Calculated properties

Within r²SCAN, Sc2MgNi2 in P4/mbm is found to have a smallest nickel–nickel separation d_min of 2.62 Å, a Sc–Ni nearest-neighbor distance of 2.67 Å and a Mg–Ni nearest-neighbor distance of 2.82 Å. scheelite-type ytterbium phosphate was studied in r²SCAN, where its electron density-of-states effective mass equals 31 m0, its conduction band effective density of states N_c at 300 K equals 4.3e+21 cm^-3, its separation between the lowest conduction band and the next one of the same spin equals 0.00 eV, its hole effective mass equals 4.7 m0, its hole density-of-states effective mass equals 6.9 m0 and its hole effective density of states (Nv) at 300 K equals 4.6e+20 cm^-3. Within r²SCAN, CuAg2Au8 in C2/m is found to have a ⟨q_Bader⟩(Cu) of 0.44 e, a ⟨q_Bader⟩(Ag) of 0.26 e and a ⟨q_Bader⟩(Au) of -0.12 e. NiMn5Cl12 in #12 was studied in r²SCAN+U+rVV10, where its electron density-of-states effective mass equals 19 m0, its conduction band effective density of states N_c at 300 K equals 2.1e+21 cm^-3, its separation between the lowest conduction band and the next one of the same spin equals 0.00 eV, its exchange splitting between the conduction band minima of the two spin channels equals 1.10 eV, its hole effective mass equals 2.9 m0 and its in-plane hole effective mass equals 2.0 m0. Within r²SCAN, ThPd in #62 is found to have a worst-axis ρ_0λ of 18.4 ×10⁻¹⁶ Ω m². Within r²SCAN, Ca3Cu3Ge in C2/m is found to have an ε′(633 nm) of -5.2 and an ε_2 at 633 nm of 13. RaAgF6 in #166 was studied in r²SCAN, where its average Bader volume of Ag equals 11.1 Å^3, its average Bader volume of Ra equals 26.1 Å^3 and its average Bader volume of F equals 14.6 Å^3. CdNi2AsO6 in #1 was studied in r²SCAN+U, where its m_h* (5° from b*) equals 2.8 m0, its effective hole mass along a direction tilted 3° from the c axis equals 5.7 m0 and its m_h at 6° to [100] equals 21 m0. ordered TlBr0.25Cl0.75 in #47 was studied in r²SCAN shifted to the HSE06 gap + spin-orbit coupling, where its refractive index at 589 nm for light polarized along a equals 2.54, its refractive index n along [010] at λ = 589 nm equals 2.55 and its refractive index n_c at 589 nm equals 2.54. Within r²SCAN+U, MgCrSi2O6 in #61 is found to have an average Bader volume of Mg of 4.6 Å^3, an average Bader volume of Cr of 11.1 Å^3, an average Bader volume of Si of 2.8 Å^3 and an average Bader volume of O of 14.5 Å^3. CaAu4Zn2Sn in #166 was studied in r²SCAN, where its reflectance (λ = 450 nm) equals 76 %, its reflectance (λ = 550 nm) equals 75 %, its reflectance (λ = 633 nm) equals 72 % and its reflectance (λ = 650 nm) equals 73 %. Within r²SCAN+rVV10, LiMg2InTe4 in I-42m is found to have a Li–Te nearest-neighbor distance of 2.75 Å, a Mg–Te nearest-neighbor distance of 2.79 Å and an In–Te nearest-neighbor distance of 2.80 Å.